Calculated properties

Compound	Space group	Case	Theory	Remark	Result
pristine ruthenium (0001) substrate	-	C atom (bonded to 3 H and N) of intact adsorbed MeNH2, adsorbed at a surface density of 0.99 × 10¹⁴ per cm²	PBEsol ΔSCF on r²SCAN+rVV10 geometries	not checked against measurements	core-level C 1s binding-energy shift (relative to C bonded to 3 H and N in gaseous MeNH2, after adding the adsorbate-free surface's work function) -0.89 eV
4H-SiC	-	vanadium dopant on a Si site, 4H polytype, quasi-cubic Si site, q = -1, spin moment 2 μ_B	PBEsol	from a small supercell, whose images affect the defect strongly	distance from V to C (the 3 nearest C) 1.99 Å; distance from V to C (the 4th nearest C) 2.05 Å
α-Al₂O₃	R3̄c	defect pair of an O-site vacancy and a Si dopant on an Al site, lowest-energy configuration for each charge state	DD-r²SCAN	not checked against measurements	relaxation volume (charge -2, Fermi level at the valence band top) 12.4 Å³; relaxation volume (charge -2, Fermi level at the conduction band bottom) -3.7 Å³
elementary step *MoO₂Br₂ + *AlH₂ → *AlH₂Br + *MoO₂Br on the Mo(110) surface	-	-	r²SCAN+rVV10//rev-vdW-DF2	the same calculation in rev-vdW-DF2 missed its lab check; only an estimate, as no saddle converged	activation barrier from the separately adsorbed reactants 0.86 eV